Computed values

formula & space group & case & functional & result \\
\hline
bcc tungsten & - & +2.25% [110] uniaxial strain & spline MEAM (force field) & energy relative to the unstrained cell 10.06 meV/atom; uniaxial stress, positive in tension 8.692 GPa \\
half-Heusler TaRuSb & - & +2.4% [001] uniaxial strain & GGA-PBEsol & energy relative to the unstrained cell 6.329 meV/atom; uniaxial stress, positive in tension 4.479 GPa \\
Al4S4TeSe & Cm, no. 8 & -1.5% (100) biaxial strain & rVV10 & energy relative to the unstrained cell 4.519 meV/atom; mean in-plane stress, positive in tension -2.090 GPa \\
gold(I) sulfide & Pn-3m, no. 224 & +1.6% uniaxial deformation along [111], cell otherwise fixed & CHGNet 0.3.0 (machine-learned potential) & energy relative to the unstrained cell 1.461 meV/atom; uniaxial stress, positive in tension 1.133 GPa \\
Zn3SSeTe & Cm & +1.12% shear strain between [001] and [010] & GGA-PBEsol & energy relative to the unstrained cell 0.349 meV/atom; shear stress 0.435 GPa \\
Ag2HgGeS2Te2 & C2, no. 5 & -3% [010] uniaxial strain & r²SCAN & energy relative to the unstrained cell 1.761 meV/atom; uniaxial stress, positive in tension -0.664 GPa \\
Pb3Sn2Se4Te & R3m, no. 160 & under +2.25% shear between [0001] and [1-100] & PET-MAD-S 1.6 (machine-learned potential) & energy relative to the unstrained cell 1.564 meV/atom; shear stress 0.777 GPa \\
Ir5Al4Ge & P4/mmm, no. 123 & +2% uniaxial deformation along [110], cell otherwise fixed & HISS & energy relative to the unstrained cell 6.903 meV/atom; uniaxial stress, positive in tension 7.983 GPa \\
Ba3Sc2Cu2O5S2 & I4/mmm, no. 139 & -2.25% [001] uniaxial strain & r²SCAN & energy relative to the unstrained cell 2.032 meV/atom; uniaxial stress, positive in tension -1.731 GPa \\
AcZn2VN4 & I-42m, no. 121 & +2% uniaxial deformation along [001], cell otherwise fixed & r2SCAN+rVV10+SOC & energy relative to the unstrained cell 2.394 meV/atom; uniaxial stress, positive in tension 2.839 GPa \\
Pb3SnSe4 & R-3m, no. 166 & -2% (0001) biaxial strain & LDA & energy relative to the unstrained cell 5.927 meV/atom; mean in-plane stress, positive in tension -1.795 GPa \\
Cu2CdSiSe4 & Pmn21, no. 31 & -1% [100] uniaxial strain & r²SCAN & energy relative to the unstrained cell 0.494 meV/atom; uniaxial stress, positive in tension -0.708 GPa \\